Computed values

When PtPbPO6 in P312 (on the lattice of PtPbAsO6) is calculated with r2SCAN, the calculated band gap is 0.00 eV.
When monoclinic ordered CuAlS1.5Te0.5 in C2, No. 5 is calculated with mBJ, the calculated band gap is 1.89 eV.
We ran DD-r2SCANH on monoclinic ZnSr2O2I2 in C2/m, No. 12 and found that its calculated band gap is 5.46 eV.
We ran HSE06 on ZnGa2O4 in Cmcm (on the lattice of ZnAl2O4) and found that its calculated band gap is 4.57 eV.